* monoclinic HfO2 (space group P21/c), Al on Hf's site next to La on Hf's site, in its lowest form at each charge: DD-r²SCAN (remark: not checked against measurements) relaxation volume of the defect with charge -2, electron chemical potential at the VBM 11.5 Å^3, relaxation volume at charge -2, Fermi level at the bottom of the conduction band 9.0 Å^3, gradient of formation energy against tensile biaxial strain, (001) plane, charge -2, p-type limit (EF at VBM) -124 meV/%, ∂E_form/∂ε for [100] uniaxial loading with free lateral relaxation, tensile strain positive, charge -2, Fermi energy at the VBM -153 meV/%